DFT-HSE06 predicts that monoclinic Li2ScInO4 in P2/m has a calculated Eg^dir of 5.03 eV and a calculated band gap with SOC of 5.03 eV.
r2SCAN+U predicts that monoclinic MgZnV2O6 in Cm has a mean Bader effective charge QB of Mg of 1.77 e, a mean Bader effective charge QB of Zn of 1.37 e, a mean Bader effective charge QB of V of 2.13 e and a mean Bader effective charge QB of O of -1.24 e.
r2SCAN+rVV10 shifted to the HSE06 gap predicts that triclinic TlCeSiS4 in P-1 has a photon energy at which the direct absorption coefficient reaches 1 μm⁻¹ of 3.38 eV, a calculated absorption onset energy minus bandgap of 0.06 eV, a photon energy at which the direct absorption coefficient reaches 10 μm⁻¹ of 5.60 eV, a 589 nm absorption coefficient due to k-conserving transitions of 0.00 per μm and an ideal solar cell efficiency for a 0.5 μm thick absorber with direct absorption only of 0.6 %.
DFT-HSE06 predicts that rhombohedral ordered Na0.625Li0.375Br in R-3m has a calculated Eg^dir of 5.60 eV, a calculated band gap with SOC of 5.42 eV and a calculated minimum vertical band gap in the presence of SOC of 5.42 eV.
DFT-r2SCAN predicts that rhombohedral Y2Au15In2 in R-3m has a plasma energy of 4.34 eV, a Fermi velocity vF (rms) of 6.64 ×10⁵ m/s, a ρ0 × λ of 18.3 ×10⁻¹⁶ Ω m², a lowest Drude plasma frequency of 4.14 eV, an ωp,max of 4.44 eV and a ρλ product along the best axis of 17.4 ×10⁻¹⁶ Ω m².
DFT-r2SCAN predicts that CoPt6Cu in Fm-3m has a plasma energy of 5.59 eV, a Fermi velocity vF (rms) of 4.60 ×10⁵ m/s, a ρ0 × λ of 8.01 ×10⁻¹⁶ Ω m² and a spin polarization P of the electric current of 25 %.
r2SCAN shifted to the HSE06 gap gives Rb3In3SnO8 in R-3m a long-wavelength refractive index of 1.83, an ion-clamped dielectric constant of 3.34, a RI at 589 nm of 1.86, a Δn(λ → ∞) of 0.072, a Δn(589 nm) of 0.078 and a Vd of 32.
DFT-HSE06 gives SmPuN2Br in P21/m (remark: 4f levels left out) a calculated energy band gap of 1.67 eV.
DFT-r2SCAN gives tetragonal MgRh4Zn2Si in P4/mmm an intensity reflection coefficient at 450 nm of 50 %, an intensity reflection coefficient at 550 nm of 53 %, an intensity reflection coefficient at 633 nm of 50 % and an intensity reflection coefficient at 650 nm of 50 %.
r2SCAN+rVV10 predicts that Ba3Au4P2 in C2/m has a CIE 1976 lightness of 69, a color coordinate a* of -2, a CIE 1976 b* coordinate of -3 and a chroma C* of 4.
DFT-r2SCAN predicts that orthorhombic Ca4Bi6O13 in Amm2 has a modulus of rigidity (G) of 29.0 GPa, a Young modulus of 75.6 GPa, a negative ratio of transverse to axial strain of 0.30, a density of 7.19 g/cm^3, a bulk modulus B of 62.5 GPa and a universal anisotropy index A^U of 0.89.
r2SCAN+U predicts that orthorhombic Na3BaEu2BiSb2 in Amm2 has a site-averaged Eu spin moment (incl. induced contributions) of 6.98 Bohr magnetons.